First-principles data

[r2SCAN meta-GGA] TiMo (space group Pm-3m): density = 7.594 g/cm^3, mean nearest-neighbor separation = 2.734 Å, unit-cell edge length a = 3.156 Å, closest interatomic contact involving molybdenum = 2.734 Å
[DFT (PBEsol)] tetragonal Ba2ZrSnO6 (space group P4/mmm), uniaxially strained by -2% along [001]: mean lateral strain ε_lat = 0.465 %